Computed values

| compound | symmetry | method | average distance from Ru to its 11 nearest neighbors [Å] |
|---|---|---|---|
| RuPd2Ni3GeSi2 | Amm2, orthorhombic | DFT (r2SCAN) | 2.677 |